Simulation summary

crystal; space group; functional; result
CsAtBr4; C2/c; r²SCAN+rVV10; "energy above hull 0.0 meV/atom; density 4.80 g/cm³; formation energy with spin-orbit coupling -0.891 eV/atom"
monoclinic Sc2CrC2; C2/m; r2SCAN meta-GGA; formation energy -0.44 eV per atom
hexagonal Ce3TiSb5; P63/mcm; r²SCAN+rVV10; "nearest neighbours (Ti–Sb) 2.84 Å; nearest neighbours (Sb–Sb) 3.11 Å; nearest neighbours (Ce–Sb) 3.18 Å"
orthorhombic PdGeTe4; Cmc21; r²SCAN+rVV10; "band centre from the Fermi level (filled shells, Te 5s) -11.89 eV; electrons per atom (filled shells, Te 5p) 4.1; band centre from the Fermi level (filled shells, Te 5p) -3.60 eV"
BaAuAl2; R-3m; r2SCAN meta-GGA; "colour CIELAB (L*) 67; colour CIELAB (a*) 6; colour CIELAB (b*) -2; colour CIELAB (C*) 6"
Ba3Lu2O5S; P4/mmm; r2SCAN meta-GGA; "mean Bader charge (Ba) 1.51 e; mean Bader charge (Lu) 2.11 e; mean Bader charge (O) -1.45 e; mean Bader charge (S) -1.49 e"
tetragonal HfPt12Sn3; P4/mmm; r2SCAN meta-GGA; "interband ε2 (0.5 eV) 16; interband ε2 (0.75 eV) 19; interband ε2 (1 eV) 23; interband ε2 (1.25 eV) 31; interband ε2 (1.5 eV) 30; interband ε2 (2 eV) 39"
ZrSiSb2; Pm; r2SCAN meta-GGA; "colour CIELAB (L*) 79; colour CIELAB (a*) 2; colour CIELAB (b*) 1; colour CIELAB (C*) 2"
monoclinic Ag2Ge3Te4; C2/m; r²SCAN+rVV10; elastic constant (C46) 23.3 GPa
YCrPaO6; P312; r2SCAN meta-GGA; "electrons per atom (filled shells, Pa 5f) 1.4; band centre from the valence band top (filled shells, Pa 5f) -2.44 eV; electrons per atom (filled shells, O 2p) 4.7; band centre from the valence band top (filled shells, O 2p) -2.71 eV"
orthorhombic BaAg2GeS4; I222; r²SCAN + SOC; "valence spin splitting 0.00 meV; valence spin splitting coefficient α 0.06 eV Å; conduction spin splitting 0.00 meV"
monoclinic Zn3Mn3O8; C2/m; r²SCAN+U; elastic constant (C46) 22.8 GPa